DFT results

InGaZnO4 (amorphous, low density, 5.53 g/cm³), O atom (bonded to 1 In, 1 Ga and 1 Zn; 2.99 Å from the defect) at interstitial H (charge -1; as a hydroxyl; nearest metals Ga at 2.4 Å, In at 2.6 Å, In at 2.8 Å, Ga at 2.8 Å and In at 2.8 Å) by DFT-r2SCAN (remark: such values missed their lab check; a learned potential made the glass; the structure isn't a minimum in HSE06; metals trap two of the electrons, and in HSE06 such forms are almost never as stable as charge +1; includes a lasting rearrangement of the glass) → ¹⁷O quadrupole coupling C_Q (eQV_zz/h) 4.83 MHz, quadrupolar asymmetry 0.42